First-principles data

Calculations on the HgSb2 (110) surface (I41/amd) (8.2 Å thick film) with r²SCAN yield a surface energy σ of -0.01 J m⁻². Calculations on the Ta5Ru6Pt (001) surface (Immm) (12.7 Å thick film) with r²SCAN yield a surface energy σ of 2.88 J m⁻². With r²SCAN, we obtain for the AgCuS (100) surface (Pnma) (4.0 Å thick film) a surface energy σ of 0.68 J m⁻². Calculations on the (100) surface of MoCoNi2Si5 (I-4m2) (3.8 Å film) with PBEsol yield a surface energy σ of 1.83 J m⁻².